Simulation summary

formula, symmetry, system, functional, remark, ⁹¹Zr isotropic hyperfine coupling constant [MHz]
monoclinic zirconium(IV) oxide, -, "hydrogen interstitial (H_i), charge 0, spin 1/2, about C1 symmetry, nucleus: Zr with 7 O at 2.05 to 2.30 Å, 5.71 Å from the atom with the most spin", hybrid DFT (HSE06), "hardly checked against measurements for such a metal; this charge is never the stable one; much of the isotropic part may be the PAW potential's error; the isotropic part is numerically unsure by about 3 MHz; the orbital term is left out, and may be large; the isotropic part lacks core polarization", -6.02
hafnium zirconate, Pc, "missing oxygen atom (v_O), polar orthorhombic phase, Hf and Zr in alternate (001) planes, charge -1, spin 1/2, on the O site with 2 Hf and 2 Zr at a mean 2.19 Å, about C1 symmetry, nucleus: Zr with 6 O at 2.10 to 2.42 Å, with the most spin", PBEsol on HSE06 geometries, "hardly checked against measurements for such a metal; much of the isotropic part may be the PAW potential's error; the isotropic part is numerically unsure by about 3 MHz; the orbital term is left out, and may be large; the isotropic part lacks core polarization", 25.8